Computed values

formula & space group & functional & result \\
\hline
Bi12RuO20 & I23 & r²SCAN & mean Bi Bader volume 19.9 Å³; mean Ru Bader volume 13.4 Å³; mean O Bader volume 14.2 Å³ \\
YbPuO4 & R-3m & r²SCAN+U & ytterbium 5d occupation number per atom 1.1; ytterbium 5d band centre (filled states only, valence band top at zero) -3.34 eV; ytterbium 4f occupation number per atom 13.1; ytterbium 4f band centre (filled states only, valence band top at zero) -1.48 eV; plutonium 6d occupation number per atom 1.4; plutonium 6d band centre (filled states only, valence band top at zero) -3.87 eV \\
Zr$_2$Ti$_5$Co$_2$Ni & P4/mbm, no. 127 & r²SCAN & zirconium 4d occupation number per atom 3.2; E$_F$-referenced center of mass of the occupied Zr 4d partial DOS -1.63 eV; titanium 3d occupation number per atom 2.9; E$_F$-referenced center of mass of the occupied Ti 3d partial DOS -1.76 eV; cobalt 3d occupation number per atom 7.9; E$_F$-referenced center of mass of the occupied Co 3d partial DOS -2.36 eV \\
KLuCr$_2$O$_8$ & P$\bar{3}$m1, no. 164 & HSE & computed E$_g$ 3.97 eV \\